1. Rh_Si in PtSi(011) (Si termination, depth 1.9 Å), indices refer to a cell with b < a < c: rev-vdW-DF2 height of Rh above the clean surface's top atoms -2.04 Å, displacement of Rh from the lattice site 0.38 Å, distance from Rh to the nearest Si 2.29 Å, distance from Rh to the nearest Pt 2.63 Å, Bader charge of Rh -0.45 e, largest displacement of a host atom 0.60 Å
2. cobalt monosilicide (CoSi) in P213, freestanding 0.62 nm thick membrane with (110) surface orientation, made, 12 atomic layers, Si-terminated on both faces and cut 0.58 Å above the next Co/Si layer, ordered H adlayer of 3.7 atoms/nm² on the top face, 300 K, current along [1-10]: r²SCAN (remark: not checked against measurements; magnetic here, unlike the bulk, perhaps spuriously; functionals differ widely on its moments) ballistic conductance per width (Fermi level shifted by -0.2 eV) 2.13 G₀/nm, ballistic conductance per width (Fermi level shifted by -0.1 eV) 1.47 G₀/nm, ballistic conductance per width (Fermi level shifted by +0.1 eV) 1.06 G₀/nm, ballistic conductance per width (Fermi level shifted by +0.2 eV) 1.48 G₀/nm